Computed values

r2SCAN run on Ti3Fe2Al in P4/mmm, (101) surface, 5.6 Å film finished: workfunction = 3.89 eV